Task: estimate the hybrid DFT (HSE06) result for a Si dangling bond (backed by three O) with added H near the interface of nitrided SiO2 on Si(110) (6.1 Å deep in a-SiO₂, measured from interface 1) (remark: one site in one model; a lower structure may be missing; this method missed its lab check).
Answer: binding energy E_b referenced to an isolated H atom, positive for a bound state, with the defect charge unchanged at 0 4.21 eV, H detachment energy to a free atom (electron chemical potential at the Si valence band top, positive if bound) 3.85 eV, dissociation energy to release a free H atom with the Fermi level at midgap of Si (positive if bound) 4.21 eV and binding energy referenced to a single H atom in vacuum (n-type limit with E_F at the Si CBM, positive for exothermic binding) 4.21 eV

Task: estimate the hybrid DFT (HSE06) result for an O vacancy near the o-Hf₀.₅Zr₀.₅O₂(100)/a-SiO₂ interface (5.7 Å into the amorphous SiO2 from interface 1, at a site bonded to 2 Si, Fermi level at the VBM of orthorhombic Hf0.5Zr0.5O2, against O2 molecules) (remark: one site in one model; not checked against measurements).
Answer: formation energy (q = 0) 5.41 eV

Task: estimate the DFT (r2SCAN) result for an In atom (neighbours O at 2.07, 2.10, 2.11 and 2.33 Å; nearest metal In at 3.09 Å; 2.16 Å from the defect) at an O vacancy holding one H (charge 0; as H on metal; the missing O was bonded to 4 In; nearest metals In at 2.0 Å, In at 2.2 Å, In at 2.2 Å, In at 2.7 Å and Zn at 3.6 Å) in amorphous In-Zn-O with In:Zn = 2:1 (remark: not checked against measurements; a learned potential made the glass; it may ionize in a larger cell; this method's Ga and In couplings were 30 to 70% too small in two measured radicals; the isotropic part lacks core polarization; this form is never the stable one in HSE06).
Answer: isotropic part of the ¹¹⁵In hyperfine tensor 1178 MHz, A_min(¹¹⁵In) (hyperfine principal value of smallest magnitude) 1138 MHz, principal ¹¹⁵In hyperfine coupling constant of intermediate magnitude 1140 MHz and largest-magnitude principal value of the ¹¹⁵In hyperfine tensor 1255 MHz

Q: What does r2SCAN+rVV10 give for one Na atom on free-standing monolayer h-BN with a single B vacancy whose 3 rim atoms are replaced by O (remark: not checked against measurements)?
A: The energy barrier for passing through the monolayer from the landing site is 3.32 eV.

Task: estimate the r2SCAN+rVV10 result for pyrrole adsorbed on amorphous HfO2 with 6.7 OH per nm² (coverage 0.84 × 10¹⁴ cm⁻², molecular state) (remark: one small patch, and a learned potential made the glass).
Answer: energy cost of deforming the surface to its adsorbed geometry 0.15 eV, distortion energy of the adsorbate, E_dist,ads 0.03 eV, interaction energy of the deformed adsorbate and surface -1.06 eV and non-local dispersion part of the adsorption energy -0.44 eV

Q: What does ωB97M-V//r2SCAN+rVV10 give for the ligand transfer F* + SnCl4 → Cl* + SnFCl3, which hands Cl to a top Zn atom (originally bonded to 4 F and 1 O) on fluorinated wurtzite ZnO(10-10), with 11.9 F per nm² (1.34 nm² cell) (remark: r2SCAN+rVV10 missed its lab check on barriers; a higher saddle may lie on the way; much of the barrier may be the way back from a partly reacted state; the surface is metastable, as it has a lower form)?
A: The activation barrier relative to the adsorbed state is 0.56 eV, the transition-state energy relative to the separated reactants is -0.38 eV, the activation energy of the reverse reaction, measured from the adsorbed products is 0.88 eV and the overall energy barrier, desorption included (largest energy rise from any state to any later state) is 1.04 eV.

Task: estimate the LAK on r2SCAN geometries result for an O atom (bonded to 1 In, 2 Ga and 1 Zn at 1.96 to 2.29 Å) in amorphous InGaZnO4 (defect-free, quenched sample 4) (remark: such values missed their lab check; a learned potential made the glass; the sign means little, as η is near 1).
Answer: C_Q(¹⁷O) -1.99 MHz

Q: What does r2SCAN+rVV10 on r2SCAN geometries give for interstitially incorporated Co in amorphous Si₂N₂O (charge: 0, configurational average over supercells) (remark: not checked against measurements; a learned potential made the glass; charge or spin leaves the guest in some cells; an electronic state is unsure; the guest binds to a flaw of the glass in some cells)?
A: The energy barrier to migrate 10 Å from the most stable site is 2.45 eV.

Task: estimate the rev-vdW-DF2 on r2SCAN+rVV10 geometries result for one In atom on free-standing monolayer 1H-MoS2 with O in place of one S of the upper face (remark: the same calculation in r2SCAN+rVV10 missed its lab check).
Answer: E_ads at the most favorable site, referenced to the isolated atom, positive for binding 1.67 eV, transition-state energy for penetration relative to the free atom 5.33 eV, relative energy of the deepest site (zero: adatom on pristine sheet) -0.40 eV and energy change from an adatom on the pristine sheet to the transition state for crossing the sheet 6.60 eV

Task: estimate the RPBE//r2SCAN+rVV10 result for the reaction F* + H* → HF(g) (recombinative desorption) at two bonded surface atoms (Si-F and Ge-H) on otherwise H-terminated Si(110) (A_cell = 1.25 nm²) (remark: not checked against measurements).
Answer: E(separated products) − E(initial state) 2.26 eV, reaction energy (to the adsorbed products, before desorption) 2.28 eV and desorption energy of the gas-phase product -0.03 eV

Q: What does PBE0-D3(BJ)//ωB97X-D3(BJ) give for the reactant complex of the gas-phase ligand exchange Ru(EtCp)2 + AlH3 → RuH(EtCp) + AlH2(EtCp) (2S+1 = 1) (remark: not checked against measurements)?
A: The enthalpy change from the free reactants at 298 K is -45.9 kJ mol⁻¹.

Q: What does DFT (r2SCAN) give for a freestanding (100) thin film (t = 4.02 nm) of titanium nitride (TiN) (#225) (19 ML thick)?
A: The density of states at the Fermi level is 0.411 states/(eV atom).